When KAuS3(0 0 1) surface (C2/c, No. 15) (13.8 Å thin film) is calculated with AM05, the IP is 4.63 eV.

When a two-dimensional (2D) nanosheet of HfSn2S3Se3 is calculated with HSE06, the IP is 6.58 eV.

When antifluorite magnesium silicide(3 1 1) surface (22.9 Å thin film) is calculated with HSE06, the IP is 3.96 eV.

We ran mTASK on a two-dimensional (2D) nanosheet of SiSSe (P2_1/c, No. 14) (2 ML) and found that its IP is 6.63 eV.

When a two-dimensional (2D) nanosheet of TaWReS6 (Cm, No. 8) (1L) is calculated with r²SCAN, the IP is 5.87 eV.

We ran r²SCAN on Sr2CN2F2(11-20) surface (P-3m1, No. 164) (10.0 Å thin film) and found that its IP is 4.07 eV.

When KNa2VO4(1 0 0) surface (I-42m, No. 121) (8.6 Å thin film) is calculated with r²SCAN, the IP is 6.45 eV.

We ran HSE06 on Cu3Nb2O8(0 0 1) surface (P-1, No. 2) (11.5 Å thin film) (remark: not the ground state) and found that its IP is 8.67 eV.

We ran r²SCAN on ordered CdS0.2Te0.8(1 0 0) surface (I-4m2, No. 119) (9.0 Å thin film) and found that its IP is 5.56 eV.

We ran HSE06 on InGaAsSb(0 1 0) surface (Cm, No. 8) (8.6 Å thin film) and found that its IP is 5.14 eV.

We ran r²SCAN on YInSe3(0 1 0) surface (P2_1/m, No. 11) (4.1 Å thin film) and found that its IP is 5.91 eV.

We ran r2SCAN+D4 on the (100) surface of Cs2Rb2OAt2 (I4/mmm) (14.2 Å film) and found that its IP is 2.68 eV.